Computed values

amorphous 2:1:3 indium-gallium-zinc oxide, O atom (bonded to 1 Ga and 2 Zn; to 2 Ga and 1 Zn without the defect; 1.61 Å from the defect) at interstitial H (charge -1; as a hydroxyl; nearest metals Ga at 2.4 Å, Zn at 2.5 Å, Zn at 2.5 Å, In at 2.5 Å and Zn at 2.6 Å) / r²SCAN (remark: such values missed their lab check; a learned potential made the glass; it may ionize in a larger cell; metals trap two of the electrons, and in HSE06 such forms are almost never as stable as charge +1; includes a lasting rearrangement of the glass) / nuclear quadrupole coupling constant C_Q of ¹⁷O: 3.51 MHz / ηQ: 0.60
amorphous In-Ga oxide (In:Ga = 1:1), O atom (neighbours Ga at 1.81 Å (which has 4 O), Ga at 1.86 Å (4 O), In at 2.15 Å (6 O); 3.2 Å from the defect) at an O vacancy holding one H (charge +1; as H on metal; the missing O was bonded to 1 In and 2 Ga; nearest metals Ga at 1.7 Å, In at 2.2 Å, Ga at 2.8 Å, In at 3.4 Å and Ga at 3.6 Å) / r²SCAN (remark: such values missed their lab check; a learned potential made the glass; includes a lasting rearrangement of the glass) / nuclear quadrupole coupling constant C_Q of ¹⁷O: 4.40 MHz / ηQ: 0.42
amorphous Ga-Zn-O with Ga:Zn = 5:1, O atom (bonded to 3 Ga; 3.25 Å from the defect) at interstitial H (charge +1; as a hydroxyl; nearest metals Ga at 2.4 Å, Ga at 2.6 Å, Ga at 2.6 Å, Ga at 2.8 Å and Ga at 3.4 Å) / HSE06 on r²SCAN geometries (remark: such values missed their lab check; a learned potential made the glass; includes a lasting rearrangement of the glass) / nuclear quadrupole coupling constant C_Q of ¹⁷O: 4.49 MHz
amorphous In-Ga-Zn oxide (In:Ga:Zn = 2:1:2), O atom (bonded to 1 In, 1 Ga and 3 Zn; 3.37 Å from the defect) at an O vacancy (charge 0; the missing O was bonded to 1 In and 2 Ga; nearest metals Ga at 1.2 Å, In at 1.9 Å, Ga at 2.1 Å, Ga at 3.3 Å and Zn at 3.4 Å) / r²SCAN (remark: such values missed their lab check; a learned potential made the glass; it may ionize in a larger cell) / nuclear quadrupole coupling constant C_Q of ¹⁷O: -1.07 MHz / ηQ: 0.81
amorphous In-Ga-Zn oxide (In:Ga:Zn = 1:1:4), O atom (bonded to 1 Ga and 3 Zn at 1.87 to 2.01 Å), defect-free, quenched sample 1 / HSE06 on r²SCAN geometries (remark: such values missed their lab check; a learned potential made the glass) / nuclear quadrupole coupling constant C_Q of ¹⁷O: 2.51 MHz
amorphous In-Zn-O with In:Zn = 1:5, O atom (bonded to 1 In and 3 Zn; 3.25 Å from the defect) at interstitial H (charge -1; as a hydroxyl; nearest metals In at 2.3 Å, Zn at 2.4 Å, Zn at 2.5 Å, Zn at 2.5 Å and Zn at 2.6 Å) / HSE06 on r²SCAN geometries (remark: such values missed their lab check; a learned potential made the glass; metals trap two of the electrons, and in HSE06 such forms are almost never as stable as charge +1) / nuclear quadrupole coupling constant C_Q of ¹⁷O: 2.42 MHz
amorphous InGaZnO4 quenched at 270 K/ps, O atom (bonded to 1 In and 2 Ga; 3.12 Å from the defect) at interstitial H (charge -1; as a hydroxyl; nearest metals In at 2.5 Å, In at 2.5 Å, In at 2.8 Å, Zn at 2.8 Å and In at 3.0 Å) / r²SCAN (remark: such values missed their lab check; a learned potential made the glass; metals trap two of the electrons, and in HSE06 such forms are almost never as stable as charge +1) / nuclear quadrupole coupling constant C_Q of ¹⁷O: 6.70 MHz / ηQ: 0.29
amorphous 2:1:1 indium-gallium-zinc oxide, O atom (bonded to 3 In and 1 Zn; 4.00 Å from the defect) at interstitial H (charge +1; as a hydroxyl; nearest metals In at 2.6 Å, In at 2.7 Å, In at 2.7 Å, Zn at 2.8 Å and Ga at 3.2 Å) / LAK on r²SCAN geometries (remark: such values missed their lab check; a learned potential made the glass) / nuclear quadrupole coupling constant C_Q of ¹⁷O: -3.40 MHz
amorphous 1:3:2 indium-gallium-zinc oxide, O atom (bonded to 2 Ga and 1 Zn at 1.85 to 2.04 Å) (the higher in coupling of 2 such), defect-free, melt-quenched sample 7 / r²SCAN with semicore states (remark: such values missed their lab check; a learned potential made the glass) / nuclear quadrupole coupling constant C_Q of ¹⁷O: 4.28 MHz
amorphous 1:1:2 indium-gallium-zinc oxide, O atom (bonded to 1 In, 1 Ga and 1 Zn; 3.69 Å from the defect) at interstitial H (charge -1; as a hydroxyl; nearest metals Ga at 2.5 Å, Zn at 2.8 Å, In at 2.9 Å, Ga at 3.0 Å and Zn at 3.3 Å) / LAK on r²SCAN geometries (remark: such values missed their lab check; a learned potential made the glass; metals trap two of the electrons, and in HSE06 such forms are almost never as stable as charge +1; includes a lasting rearrangement of the glass; the sign means little, as η is near 1) / nuclear quadrupole coupling constant C_Q of ¹⁷O: -5.04 MHz
amorphous In-Zn oxide (In:Zn = 1:3), O atom (bonded to 2 In and 2 Zn at 1.98 to 2.20 Å), defect-free, quenched sample 1 / HSE06 on r²SCAN geometries (remark: such values missed their lab check; a learned potential made the glass) / nuclear quadrupole coupling constant C_Q of ¹⁷O: 2.28 MHz
amorphous 10:1:1 indium-gallium-zinc oxide, O atom (bonded to 3 In and 1 Ga; 2.87 Å from the defect) at an O vacancy holding one H (charge +1; as H on metal; the missing O was bonded to 2 In and 1 Ga; nearest metals Ga at 2.0 Å, In at 2.4 Å, In at 2.7 Å, In at 3.1 Å and In at 3.3 Å) / HSE06 on r²SCAN geometries (remark: such values missed their lab check; a learned potential made the glass) / nuclear quadrupole coupling constant C_Q of ¹⁷O: -2.43 MHz